First-principles data

At the DFT (r2SCAN) level, ZrSiO4 (zirconium silicate) (space group No. 65) (in the ZrGeO4 lattice) shows a hole mass (harmonic mean over directions) of 1.781 m_e. At the DFT (r2SCAN) level, MgTe (magnesium telluride) (space group No. 186) (under 3 GPa) shows a hole mass (harmonic mean over directions) of 0.513 m_e.